Computed values

When La4PbBi in I4mm is calculated with r²SCAN, the crystal density is 7.71 g/cm3, the energy above the convex hull of competing phases is -11 meV atom⁻¹, the E_coh is 4.27 eV/atom and the DOS at the Fermi level is 0.49 per eV per atom.
We ran r²SCAN on Sr4Mn2Fe2O9 (strontium manganese iron oxide) in I4mm and found that its crystal density is 5.30 g/cm3, its energy above the convex hull of competing phases is 78 meV atom⁻¹, its E_coh is 5.26 eV/atom and its DOS at the Fermi level is 0.04 per eV per atom.
We ran r²SCAN+U+rVV10 on Tl4MnI6 (thallium manganese iodide) in Im-3m and found that its formation energy from the elements is -0.68 eV/atom.
When Ag2Te (silver telluride) in Pn-3m (NM calculation) is calculated with r²SCAN+rVV10, the crystal density is 5.31 g/cm3 and the E_coh is 2.73 eV/atom. Measurements on Ag2Te (P21/c) find a cohesive energy of 2.82 eV per atom (heats of formation). Measurements on Ag2Te (hessite, P21/c) find a density of 8.4 g/cm³ (calculated from X-ray cell).
We ran r²SCAN on Ti4N5 (titanium nitride) in I4/m and found that its magnetization M is 0.00 μ_B/atom.
When Ba2MnRhO6 (barium manganese rhodium oxide) in P-3m1 is calculated with r²SCAN+U, the largest local moment is 2.56 Bohr magnetons, the spontaneous magnetization is 0.00 T and the energetic preference for ferromagnetism over the lowest-lying alternative ordering is -3 meV per magnetic atom.
We ran r²SCAN+rVV10 on Fr2ThBr6 (francium thorium bromide) in Fm-3m and found that its calculated electronic band gap is 4.46 eV.
We ran r²SCAN+rVV10 on Cs2TcBr4Cl in P4/mmm and found that its spontaneous magnetization is 0.00 T and its abs(P(EF)) is 0.0 %.
We ran r²SCAN on Ca2MnTaO6 (calcium manganese tantalum oxide) in P21/m and found that its largest local moment is 3.30 Bohr magnetons, its spontaneous magnetization is 0.00 T and its energetic preference for ferromagnetism over the lowest-lying alternative ordering is -2 meV per magnetic atom.
When orthorhombic strontium stannate in Pnma is calculated with r²SCAN, the formation energy from the elements is -2.48 eV/atom.
We ran r²SCAN on Li5AlO4 in Pmmn and found that its formation energy from the elements is -2.39 eV/atom.
We ran r²SCAN on Nd(OH)3·H2O in P21/m and found that its crystal density is 3.88 g/cm3 and its energy above the convex hull of competing phases is 42 meV atom⁻¹.
When NiMnO2 in Fd-3m is calculated with r²SCAN+U, the maximal altermagnetic spin-splitting energy is 0.23 eV, the avg. altermagnetic splitting ΔE_avg is 0.026 eV and the E(lowest non-altermagnetic order) − E(lowest altermagnetic order) is 22.0 meV per magnetic atom.
When B2 LiMg in Pm-3m is calculated with r²SCAN, the formation energy from the elements is -0.05 eV/atom.
When trigonal potassium hexahydridosilicate is calculated with HSE06, the calculated Eg^dir is 3.08 eV.
When ReSrO2F2 in Pc is calculated with r²SCAN, the magnetization M is 0.00 μ_B/atom.
When KCa(CO3)F in P-6m2 is calculated with HSE06, the calculated electronic band gap is 6.17 eV.
We ran rev-vdW-DF2 on BeSe (beryllium selenide) in P4/nmm and found that its cell volume per atom is 18.5 A^3/atom.
When Li2MgSn in P63/mmc is calculated with PBE, the crystal density is 2.97 g/cm3, the energy above the convex hull of competing phases is 38 meV atom⁻¹, the E_coh is 2.29 eV/atom and the DOS at the Fermi level is 0.08 per eV per atom.
We ran the RPA on formation and cohesion (on PBEsol's orbitals) on intermetallic YMgPt2 in P63/mmc and found that its RPA formation energy is -1.07 eV/atom.
We ran r²SCAN+U on CoFeF6 (cobalt iron fluoride) in C2/m and found that its calculated Eg^dir is 2.39 eV.
We ran r²SCAN+rVV10 on Cr2Se2BrCl in P3m1 and found that its cell volume per atom is 22.1 A^3/atom.
We ran r²SCAN on Mn4TaS8 (manganese tantalum sulfide) in C2/m and found that its crystal density is 4.34 g/cm3, its energy above the convex hull of competing phases is 90 meV atom⁻¹, its E_coh is 4.32 eV/atom and its DOS at the Fermi level is 0.20 per eV per atom.
When CsNa2Sb in Pmmn is calculated with r²SCAN+rVV10, the formation energy from the elements is -0.56 eV/atom.